First-principles data

Q: What does HSE give for Ti₂NbFe₂Pd intermetallic (I4/mmm, tetragonal) (remark: doubtful: the cells may be in different spin or electronic states, so their differences needn't come from the stated change)?
A: The energy of mixing from Ti3Fe2Pd and Nb3Fe2Pd in the P4/mmm structure is 76.16 meV/atom.

Task: estimate the TM result for YSb (yttrium antimonide) (P6₃/mmc, hexagonal).
Answer: calculated band gap 0.0 eV